DFT results

| Formula | System | Method | Remark | μ_⊥(products adsorbed) − μ_⊥(initial surface) per cell, positive toward the vacuum [e Å] |
|---|---|---|---|---|
| pristine amorphous Al2O3 | etch step Cl2(g) → Cl (on 1 Al) + Cl (on 1 O), with the surface's Al-O formed (Cl2 breaking its Cl-Cl bond), A_cell = 1.11 nm² | r2SCAN+rVV10 | one patch of a glass that a learned potential made | -0.10 |